First-principles data

ferroelectric o-phase (Pca21) Hf0.5Zr0.5O2 (001) layer between two grounded B-terminated ZrB2 (0001) contacts, single-domain ordered-alloy film of 8 cation layers, abrupt interfaces, AlB2-type ZrB2 coherently strained to the film, cubic fluorite as the polarization reference by LDA on r²SCAN+rVV10 geometries (remark: not checked against measurements) => out-of-plane internal field E_int in the film (positive if parallel to the polarization) 4.3 MV/cm